First-principles data

## low-density a-InGaZnO<sub>4</sub> model with ρ = 4.75 g·cm⁻³, Zn atom (bonded to 4 O; 3.79 Å from the defect) at an O vacancy holding one H (charge -1; as H on metal; the missing O was bonded to 1 In, 1 Ga and 1 Zn; nearest metals Zn at 1.6 Å, Ga at 2.0 Å, In at 2.5 Å, Ga at 3.2 Å and Zn at 3.7 Å)
DFT-r2SCAN results
remark: such values missed their lab check; a learned potential made the glass; metals trap two of the electrons, and in HSE06 such forms are almost never as stable as charge +1
zinc-67 quadrupolar coupling C_Q: -10.5 MHz
η<sub>Q</sub>: 0.29